Relaxed structures from a DFT study of OH adsorbed on β-Si3N4(0001) with 6.0 Cl and 6.0 NH per nm²

They can include metastable forms and reference structures, such as a clean host or a free molecule. Learned potentials proposed many of the starting structures, and made any amorphous part.

A slab (Cl9H28N60OSi45, net moment 1 μB), relaxed in r2SCAN+rVV10 with the first 60 atoms held:
143
Lattice="13.1581 0 0 -6.5791 11.3953 0 0 0 26" pbc="T T F"
H 10.907 0.976 5
H 6.859 1.361 5
H 1.971 1.461 5
H 4.328 4.775 5
H 0.28 5.159 5
H 8.55 5.26 5
H -2.251 8.573 5
H 6.859 8.957 5
H 1.971 9.058 5
H 4.546 1.866 5.36
H -0.657 2.727 5.36
H 9.268 3.005 5.359
H -2.033 5.664 5.36
H 5.922 6.525 5.36
H 2.689 6.803 5.359
H 4.546 9.463 5.36
H -0.657 10.323 5.36
H -3.89 10.602 5.359
N 8.772 0 6.197
Si 10.487 0.212 6.197
Si 7.731 1.379 6.197
Si 1.52 2.207 6.197
N -0.203 2.392 6.197
N 4.609 2.426 6.197
N 8.752 2.779 6.197
N 2.193 3.798 6.197
Si 3.908 4.011 6.197
Si 1.152 5.177 6.197
Si 8.099 6.006 6.197
N -1.97 6.225 6.197
N 6.376 6.191 6.197
N 2.173 6.577 6.197
N -4.386 7.597 6.197
Si -2.672 7.809 6.197
Si 7.731 8.975 6.197
Si 1.52 9.804 6.197
N -0.203 9.989 6.197
N 4.609 10.023 6.197
N -4.406 10.375 6.197
N 4.386 0 7.649
N 10.985 1.02 7.649
N 1.97 1.372 7.649
N 6.782 1.406 7.649
Si 5.059 1.591 7.649
Si -1.152 2.42 7.649
Si 9.251 3.586 7.649
N -2.193 3.799 7.649
N 4.406 4.818 7.649
N 0.203 5.205 7.649
N 8.549 5.171 7.649
Si -1.52 5.389 7.649
Si 5.427 6.218 7.649
Si 2.672 7.384 7.649
N 4.386 7.597 7.649
N -2.173 8.617 7.649
N 1.97 8.969 7.649
N 6.782 9.003 7.649
Si 5.059 9.188 7.649
Si -1.152 10.017 7.649
Si -3.908 11.183 7.649
N 8.77 -0.001 9.105
Si 10.487 0.202 9.096
Si 7.734 1.384 9.1
Si 1.512 2.208 9.098
N -0.214 2.389 9.093
N 4.619 2.418 9.097
N 8.751 2.79 9.094
N 2.195 3.797 9.111
Si 3.913 4.001 9.101
Si 1.159 5.183 9.098
Si 8.09 6.011 9.097
N -1.959 6.22 9.094
N 6.362 6.188 9.1
N 2.179 6.588 9.099
N -4.386 7.6 9.106
Si -2.668 7.804 9.1
Si 7.736 8.985 9.101
Si 1.51 9.805 9.099
N -0.215 9.985 9.098
N 4.619 10.013 9.1
N -4.405 10.39 9.099
N 10.969 1.021 10.547
Si -1.176 2.417 10.538
Si 9.246 3.605 10.547
N 8.556 5.187 10.55
Si -1.506 5.382 10.547
N 4.386 0.001 10.625
N 1.964 1.378 10.56
N 6.788 1.4 10.556
Si 5.069 1.587 10.561
N 10.96 3.802 10.619
N 4.396 4.812 10.561
N 0.212 5.191 10.551
Si 5.418 6.207 10.562
Si 2.67 7.398 10.56
N 4.388 7.597 10.649
N -2.181 8.616 10.557
N 1.972 8.979 10.556
N 6.795 9.002 10.562
Si 5.076 9.185 10.562
Si -1.163 10.012 10.557
Si -3.906 11.192 10.562
N -0.168 2.435 11.903
N 4.56 2.45 11.934
N 8.743 2.728 11.911
N 6.439 6.197 11.925
N -2.011 6.256 11.911
N 2.151 6.518 11.923
N -0.152 10.012 11.928
N 4.577 10.077 11.924
N -4.403 10.327 11.941
Si 10.464 0.22 11.991
Si 7.747 1.369 11.994
Si 1.501 2.235 11.979
Si 3.892 3.994 12.001
Si 1.159 5.154 11.995
Si 8.118 6.028 11.994
Si -2.682 7.801 11.998
Si 7.755 8.968 12.002
Si 1.526 9.826 11.996
N 8.772 0.003 12.058
N 2.193 3.79 12.079
N -4.379 7.602 12.067
H 4.47 1.857 12.763
H -0.627 2.709 12.762
H 9.187 3.006 12.777
H -1.998 5.732 12.777
H 5.984 6.471 12.786
H 2.619 6.773 12.784
H 4.575 9.55 12.788
H -0.616 10.308 12.779
H -3.852 10.544 12.77
Cl 10.975 1.102 13.792
Cl 6.805 1.427 13.826
Cl 4.393 4.887 13.801
Cl 8.624 5.146 13.796
Cl 0.144 5.16 13.799
Cl -2.135 8.597 13.817
Cl 2.037 8.946 13.797
Cl 6.73 8.957 13.802
O 4.019 0.361 13.862
Cl 1.767 1.344 13.851
H 4.065 0.47 14.825

A slab (Cl9H28N60OSi45, net moment 1 μB), relaxed in r2SCAN+rVV10 with the first 60 atoms held:
143
Lattice="13.1581 0 0 -6.5791 11.3953 0 0 0 26" pbc="T T F"
H 10.907 0.976 5
H 6.859 1.361 5
H 1.971 1.461 5
H 4.328 4.775 5
H 0.28 5.159 5
H 8.55 5.26 5
H -2.251 8.573 5
H 6.859 8.957 5
H 1.971 9.058 5
H 4.546 1.866 5.36
H -0.657 2.727 5.36
H 9.268 3.005 5.359
H -2.033 5.664 5.36
H 5.922 6.525 5.36
H 2.689 6.803 5.359
H 4.546 9.463 5.36
H -0.657 10.323 5.36
H -3.89 10.602 5.359
N 8.772 0 6.197
Si 10.487 0.212 6.197
Si 7.731 1.379 6.197
Si 1.52 2.207 6.197
N -0.203 2.392 6.197
N 4.609 2.426 6.197
N 8.752 2.779 6.197
N 2.193 3.798 6.197
Si 3.908 4.011 6.197
Si 1.152 5.177 6.197
Si 8.099 6.006 6.197
N -1.97 6.225 6.197
N 6.376 6.191 6.197
N 2.173 6.577 6.197
N -4.386 7.597 6.197
Si -2.672 7.809 6.197
Si 7.731 8.975 6.197
Si 1.52 9.804 6.197
N -0.203 9.989 6.197
N 4.609 10.023 6.197
N -4.406 10.375 6.197
N 4.386 0 7.649
N 10.985 1.02 7.649
N 1.97 1.372 7.649
N 6.782 1.406 7.649
Si 5.059 1.591 7.649
Si -1.152 2.42 7.649
Si 9.251 3.586 7.649
N -2.193 3.799 7.649
N 4.406 4.818 7.649
N 0.203 5.205 7.649
N 8.549 5.171 7.649
Si -1.52 5.389 7.649
Si 5.427 6.218 7.649
Si 2.672 7.384 7.649
N 4.386 7.597 7.649
N -2.173 8.617 7.649
N 1.97 8.969 7.649
N 6.782 9.003 7.649
Si 5.059 9.188 7.649
Si -1.152 10.017 7.649
Si -3.908 11.183 7.649
N 8.771 0.014 9.108
Si 10.493 0.213 9.102
Si 7.734 1.394 9.101
Si 1.52 2.215 9.095
N -0.208 2.387 9.095
N 4.612 2.415 9.099
N 8.752 2.798 9.105
N 2.197 3.801 9.1
Si 3.91 4.016 9.121
Si 1.157 5.18 9.099
Si 8.09 6.006 9.1
N -1.959 6.208 9.104
N 6.367 6.201 9.096
N 2.17 6.589 9.091
N -4.383 7.593 9.106
Si -2.667 7.793 9.097
Si 7.733 8.974 9.098
Si 1.52 9.815 9.093
N -0.208 9.985 9.092
N 4.617 10.022 9.096
N -4.411 10.382 9.092
N 2.015 1.391 10.543
Si 5.05 1.526 10.514
Si 2.655 7.402 10.547
N -2.182 8.604 10.549
N 1.994 8.996 10.537
N 6.784 8.986 10.548
N 10.981 1.032 10.554
N 6.769 1.411 10.563
Si -1.138 2.418 10.565
Si 9.253 3.597 10.57
N 4.417 4.822 10.567
N 0.219 5.165 10.553
N 8.54 5.177 10.565
Si -1.493 5.38 10.568
Si 5.412 6.234 10.551
N 4.372 7.606 10.633
Si 5.067 9.188 10.555
Si -1.149 9.978 10.55
Si -3.921 11.183 10.55
N -2.198 11.351 10.617
N -2.19 3.794 10.662
H 6.371 3.795 11.833
N 4.407 2.319 11.919
N -0.088 2.415 11.908
N 8.686 2.728 11.932
N -1.997 6.272 11.929
N 6.436 6.274 11.922
N 2.085 6.573 11.905
N -0.13 9.982 11.911
N 4.59 10.079 11.925
N -4.446 10.328 11.919
Si 10.479 0.222 11.992
Si 7.733 1.329 12.005
Si 1.602 2.267 11.985
Si 1.206 5.136 11.987
Si 8.116 6.049 12.002
Si -2.682 7.812 11.998
Si 7.729 8.957 11.996
Si 1.55 9.812 11.989
N 2.208 11.391 12.045
N 2.296 3.82 12.056
Si 4.061 4.067 12.125
N -4.375 7.612 12.056
O 5.78 3.854 12.598
H 4.551 1.801 12.783
H -0.536 2.683 12.775
H 9.138 2.996 12.798
H -1.945 5.76 12.8
H 5.948 6.401 12.804
H 2.597 6.785 12.753
H 4.584 9.546 12.787
H -0.593 10.214 12.78
H -4.019 10.62 12.79
Cl 10.979 1.126 13.779
Cl 6.705 1.228 13.796
Cl 2.058 1.358 13.797
Cl 0.159 5.104 13.78
Cl 8.614 5.166 13.798
Cl -2.18 8.7 13.795
Cl 2.059 8.959 13.796
Cl 6.738 8.967 13.806
Cl 3.987 5.238 13.929

A slab (Cl9H28N60OSi45, net moment 1 μB), relaxed in r2SCAN+rVV10 with the first 60 atoms held:
143
Lattice="13.1581 0 0 -6.5791 11.3953 0 0 0 26" pbc="T T F"
H 10.907 0.976 5
H 6.859 1.361 5
H 1.971 1.461 5
H 4.328 4.775 5
H 0.28 5.159 5
H 8.55 5.26 5
H -2.251 8.573 5
H 6.859 8.957 5
H 1.971 9.058 5
H 4.546 1.866 5.36
H -0.657 2.727 5.36
H 9.268 3.005 5.359
H -2.033 5.664 5.36
H 5.922 6.525 5.36
H 2.689 6.803 5.359
H 4.546 9.463 5.36
H -0.657 10.323 5.36
H -3.89 10.602 5.359
N 8.772 0 6.197
Si 10.487 0.212 6.197
Si 7.731 1.379 6.197
Si 1.52 2.207 6.197
N -0.203 2.392 6.197
N 4.609 2.426 6.197
N 8.752 2.779 6.197
N 2.193 3.798 6.197
Si 3.908 4.011 6.197
Si 1.152 5.177 6.197
Si 8.099 6.006 6.197
N -1.97 6.225 6.197
N 6.376 6.191 6.197
N 2.173 6.577 6.197
N -4.386 7.597 6.197
Si -2.672 7.809 6.197
Si 7.731 8.975 6.197
Si 1.52 9.804 6.197
N -0.203 9.989 6.197
N 4.609 10.023 6.197
N -4.406 10.375 6.197
N 4.386 0 7.649
N 10.985 1.02 7.649
N 1.97 1.372 7.649
N 6.782 1.406 7.649
Si 5.059 1.591 7.649
Si -1.152 2.42 7.649
Si 9.251 3.586 7.649
N -2.193 3.799 7.649
N 4.406 4.818 7.649
N 0.203 5.205 7.649
N 8.549 5.171 7.649
Si -1.52 5.389 7.649
Si 5.427 6.218 7.649
Si 2.672 7.384 7.649
N 4.386 7.597 7.649
N -2.173 8.617 7.649
N 1.97 8.969 7.649
N 6.782 9.003 7.649
Si 5.059 9.188 7.649
Si -1.152 10.017 7.649
Si -3.908 11.183 7.649
N 8.771 0 9.104
Si 10.489 0.204 9.098
Si 7.732 1.386 9.101
Si 1.512 2.209 9.097
N -0.214 2.388 9.096
N 4.615 2.416 9.099
N 8.755 2.79 9.097
N 2.191 3.798 9.104
Si 3.911 4.003 9.098
Si 1.157 5.184 9.101
Si 8.093 6.007 9.099
N -1.958 6.218 9.099
N 6.368 6.193 9.098
N 2.171 6.591 9.094
N -4.385 7.598 9.102
Si -2.668 7.802 9.098
Si 7.735 8.981 9.1
Si 1.511 9.804 9.1
N -0.216 9.985 9.098
N 4.618 10.016 9.097
N -4.405 10.387 9.097
N 1.981 1.382 10.548
N 4.382 4.827 10.533
N 8.574 5.188 10.55
N 4.385 0.001 10.647
N 10.97 1.023 10.551
N 6.784 1.39 10.553
Si 5.064 1.595 10.57
Si -1.161 2.411 10.555
Si 9.251 3.599 10.557
N -2.189 3.798 10.642
N 0.211 5.191 10.557
Si -1.506 5.387 10.56
Si 5.416 6.206 10.557
Si 2.67 7.392 10.556
N 4.384 7.596 10.634
N -2.195 8.625 10.551
N 1.979 8.977 10.55
N 6.784 8.983 10.552
Si 5.066 9.179 10.557
Si -1.161 10.012 10.559
Si -3.909 11.193 10.556
N -0.138 2.396 11.916
N 4.562 2.486 11.927
N 8.728 2.721 11.917
N 6.425 6.171 11.929
N -2.003 6.279 11.921
N 2.154 6.519 11.923
N -0.142 9.99 11.922
N 4.577 10.072 11.921
N -4.436 10.316 11.92
Si 10.464 0.217 11.995
Si 7.736 1.353 11.997
Si 1.546 2.231 11.988
Si 3.901 4.052 12.005
Si 1.165 5.152 12.003
Si 8.103 6.017 11.998
Si -2.702 7.815 11.992
Si 7.725 8.946 12.002
Si 1.538 9.814 11.998
N 2.201 3.797 12.078
N 8.764 7.592 12.053
N 2.194 11.391 12.053
H 4.61 1.993 12.811
H -0.595 2.643 12.785
H 9.166 3 12.786
H -1.973 5.763 12.791
H 5.902 6.077 12.797
H 2.713 6.691 12.751
H 4.59 9.547 12.786
H -0.6 10.246 12.788
H -3.96 10.565 12.779
O 4.369 4.951 13.281
Cl 10.971 1.098 13.791
Cl 1.997 1.313 13.788
Cl 6.73 1.357 13.79
Cl 0.138 5.148 13.796
Cl 8.612 5.141 13.796
Cl -2.203 8.696 13.791
Cl 2.042 8.936 13.791
Cl 6.728 8.963 13.802
H 4.243 4.479 14.136
Cl 3.91 2.931 15.526

A slab (Cl9H28N60OSi45, net moment 1 μB), relaxed in r2SCAN+rVV10 with the first 60 atoms held:
143
Lattice="13.1581 0 0 -6.5791 11.3953 0 0 0 26" pbc="T T F"
H 10.907 0.976 5
H 6.859 1.361 5
H 1.971 1.461 5
H 4.328 4.775 5
H 0.28 5.159 5
H 8.55 5.26 5
H -2.251 8.573 5
H 6.859 8.957 5
H 1.971 9.058 5
H 4.546 1.866 5.36
H -0.657 2.727 5.36
H 9.268 3.005 5.359
H -2.033 5.664 5.36
H 5.922 6.525 5.36
H 2.689 6.803 5.359
H 4.546 9.463 5.36
H -0.657 10.323 5.36
H -3.89 10.602 5.359
N 8.772 0 6.197
Si 10.487 0.212 6.197
Si 7.731 1.379 6.197
Si 1.52 2.207 6.197
N -0.203 2.392 6.197
N 4.609 2.426 6.197
N 8.752 2.779 6.197
N 2.193 3.798 6.197
Si 3.908 4.011 6.197
Si 1.152 5.177 6.197
Si 8.099 6.006 6.197
N -1.97 6.225 6.197
N 6.376 6.191 6.197
N 2.173 6.577 6.197
N -4.386 7.597 6.197
Si -2.672 7.809 6.197
Si 7.731 8.975 6.197
Si 1.52 9.804 6.197
N -0.203 9.989 6.197
N 4.609 10.023 6.197
N -4.406 10.375 6.197
N 4.386 0 7.649
N 10.985 1.02 7.649
N 1.97 1.372 7.649
N 6.782 1.406 7.649
Si 5.059 1.591 7.649
Si -1.152 2.42 7.649
Si 9.251 3.586 7.649
N -2.193 3.799 7.649
N 4.406 4.818 7.649
N 0.203 5.205 7.649
N 8.549 5.171 7.649
Si -1.52 5.389 7.649
Si 5.427 6.218 7.649
Si 2.672 7.384 7.649
N 4.386 7.597 7.649
N -2.173 8.617 7.649
N 1.97 8.969 7.649
N 6.782 9.003 7.649
Si 5.059 9.188 7.649
Si -1.152 10.017 7.649
Si -3.908 11.183 7.649
Si 10.487 0.202 9.097
Si 7.734 1.384 9.1
Si 1.513 2.208 9.1
N -0.213 2.385 9.094
N 4.619 2.418 9.098
N 8.751 2.79 9.094
N 2.195 3.798 9.105
Si 3.912 4.002 9.1
Si 1.161 5.183 9.096
Si 8.089 6.01 9.098
N -1.962 6.218 9.093
N 6.363 6.189 9.099
N 2.178 6.59 9.1
N -4.386 7.599 9.111
Si -2.668 7.802 9.098
Si 7.736 8.985 9.101
Si 1.509 9.805 9.101
N -0.217 9.983 9.099
N 4.618 10.013 9.1
N -4.404 10.388 9.097
N 2.191 11.394 9.106
Si -1.166 2.407 10.547
Si 9.25 3.602 10.547
N 0.21 5.19 10.547
Si -1.505 5.37 10.538
N 4.385 -0.001 10.625
N 10.967 1.018 10.55
N 1.972 1.381 10.556
N 6.787 1.4 10.557
Si 5.069 1.583 10.557
N 10.964 3.792 10.619
N 4.396 4.815 10.557
N 8.557 5.185 10.551
Si 5.416 6.211 10.56
Si 2.666 7.4 10.562
N 4.385 7.598 10.649
N -2.175 8.609 10.56
N 1.964 8.981 10.562
N 6.793 8.998 10.561
Si 5.073 9.185 10.562
Si -1.161 10.013 10.562
Si -3.909 11.194 10.56
N -0.155 2.41 11.912
N 4.563 2.459 11.928
N 8.746 2.728 11.911
N -2.025 6.234 11.903
N 6.438 6.2 11.923
N 2.143 6.523 11.924
N -0.163 10.016 11.941
N 4.572 10.075 11.925
N -4.403 10.322 11.934
Si 10.458 0.218 11.994
Si 7.743 1.374 11.998
Si 1.52 2.226 11.994
Si 3.885 4.005 11.996
Si 1.156 5.154 11.991
Si 8.115 6.024 11.995
Si -2.686 7.78 11.98
Si 7.752 8.971 12.001
Si 1.514 9.829 12.002
N 8.764 0.004 12.067
N 2.191 3.797 12.059
N -4.378 7.601 12.079
H 4.538 1.909 12.779
H -0.617 2.656 12.777
H 9.194 3 12.776
H -2.033 5.699 12.762
H 5.983 6.478 12.784
H 2.6 6.785 12.788
H 4.559 9.543 12.786
H -0.626 10.384 12.771
H -3.844 10.54 12.763
Cl 10.969 1.097 13.796
Cl 1.942 1.381 13.826
Cl 6.78 1.449 13.817
Cl 4.392 4.888 13.797
Cl 8.617 5.142 13.799
Cl 0.138 5.155 13.792
Cl 2.037 8.947 13.802
Cl 6.729 8.958 13.801
Cl -2.046 8.457 13.851
O -2.322 10.901 13.86
H -2.454 10.882 14.821
